DFT results

Calculations on a C atom (in C2H6N; bonded to 3 H and N; C-N 1.43 Å) of reacted Zr(NMe2)4 (split into C6H18N3Zr (on O and Zr) and C2H6N (on Zr)) on bare monoclinic ZrO2(-111) (coverage 0.75 per nm²) with HSE06 ΔSCF on r2SCAN+rVV10 geometries (remark: not checked against measurements; other products may be lower) yield a core-level C 1s binding-energy shift (relative to C bonded to 3 H and N in gaseous Zr(NMe2)4, a mean over 8 such atoms) of -0.55 eV. With PBEsol on rescaled r2SCAN geometries, we obtain for interstitial B paired with interstitial N in cubic Mo (space group Im-3m, no. 229) (supercell size: 108 sites) (remark: not checked against measurements; the interaction reaches far, so further shells and periodic images may matter) a binding energy (of the most stable configuration found, positive if they attract) of 0.418 eV. With r2SCAN+rVV10//rev-vdW-DF2, we obtain for the reaction Ni(EtCp)2* → Ni(cyclo[C(CHCH3)CHCHCHCH])(EtCp)* + H* on Ni/Si-terminated NiSi(010) (axes b < a < c) (remark: this method puts whole depositions too far uphill; an adsorbate's ring lies on the surface, and has nearly left its metal) a reaction energy (each species adsorbed separately) of -1.80 eV. With LDA, we obtain for a bilayer of GaSe-type GaInS2 (S-In-Ga-S from the bottom) on PtSe2 in AbC BccB stacking (sites lettered from the bottom, anions in capitals, strained to a common lattice) (remark: not checked against measurements) a valence band maximum relative to the vacuum above of -5.393 eV and a conduction band minimum relative to the vacuum above of -4.236 eV. With r2SCAN+rVV10, we obtain for a double Cl substitution at adjacent upper and lower Se sites of an isolated 2H-WSe2 monolayer (remark: not checked against measurements) a formation energy when neutral (from Cl2 gas and solid Se) of 1.59 eV. Calculations on the reaction Al(CH3CH(CH2)CH3)2(EtCp)* → Al(CH3CH(CH2)CH3)(EtCp)* + CH3CH(CH2)CH3* on Al/Ru-terminated RuAl(110) with r2SCAN+rVV10//rev-vdW-DF2 (remark: the same calculation in rev-vdW-DF2 missed its lab check; the slab's lower magnetic state isn't used) yield an energy of the transition state relative to the gas-phase reactant of -3.61 eV. With HSE06, we obtain for a complex of S at the O position and S at the O position in α-quartz O2Si (lowest-energy structure taken separately for each charge) (remark: not checked against measurements) a transition level above valence band (+2/+1) of 1.52 eV. Calculations on the reaction HfH(cyclo[CCHCHCHCH])(NH)* → HfH(NH)* + cyclo[CCHCHCHCH]* on Hf/N-terminated HfN(100) with RPBE//rev-vdW-DF2 (remark: this method puts whole depositions too far uphill) yield a reaction energy (each species adsorbed separately) of 1.80 eV. With RPBE//rev-vdW-DF2, we obtain for the reaction Ti(C6H6)2(g) + 3/2 SiH3Cl(g) → TiSi(s) + 2 C6H6(g) + 1/2 SiHCl3(g) + 2 H2(g) (remark: this method missed its lab check, putting depositions too far uphill) an electronic reaction energy of -1.98 eV, a reaction free energy with each gas at 1 bar (200 °C) of -3.07 eV, a reaction free energy with each gas at 1 bar (300 °C) of -3.28 eV and a reaction free energy with each gas at 1 bar (400 °C) of -3.50 eV. With r2SCAN+rVV10, we obtain for a slab model of the orthorhombic Pca21 Hf0.5Zr0.5O2 (100) surface (free-standing, 6 cation layers) (polar axis c, alternating Hf and Zr cation planes, 1×2 surface supercell, unpassivated, 1 Zn_Hf + 1 V_O per 51 Å² cell, dopants in the middle layers) (remark: not checked against measurements; the doped film is only metastable; includes a rearrangement of a face) a solution energy (taking up wurtzite ZnO and giving off monoclinic HfO2) of 1.605 eV per Zn. With HSE06, we obtain for interstitial Si near the interface of Si4O5N2 on Si(001) (4.4 Å into the amorphous Si4O5N2 from interface 1, bonded to 1 N + 1 O at charge +2, bonded to 1 H + 1 N + 1 O + 1 Si at charge 0, Fermi level at the VBM of Si, against Si) (remark: one site in one model; the defect moves or rebonds away from this site; not checked against measurements) a formation energy (charge 0) of 1.30 eV. With rev-vdW-DF2, we obtain for the band of the antisymmetric Hf-O stretch of O bonded to three Hf and Ru (mixed with the Hf-O stretch of O bonded to two Hf and Ru; the lower in wavenumber of 2 such; 2 modes per cell) at the reacting site after the step O-H* + RuCp2 → O-Ru(C5H5)* + CpH on hydroxylated monoclinic HfO2(-111) slab carrying 2.3 bridging and 2.3 terminal OH groups per square nanometer (simulation cell of 1.3 nm²) (remark: such values missed their lab check in r2SCAN+rVV10; the product may have lower forms) a harmonic wavenumber (intensity-weighted mean) of 515 cm-1.